formula, space group, theory, net moment [μB per atom]
Mg₂SiS₄, I4̄2m, DFT (PBE), 0.00
ThMg₁₆Al₁₂, I4̄3m, r2SCAN meta-GGA, 0.00